Simulation summary

Compound	Method	Shortest interatomic distance across the interface [Å]	Interfacial dipole shift [eV]
tetragonal MoO2(101)/orthorhombic InGaN2(010) [wurtzite (10-10)] stack	r2SCAN+rVV10	1.84	-0.58
hexagonal Tb(0001)/cubic ZrO2(111) stack	r2SCAN+rVV10	2.22	-0.10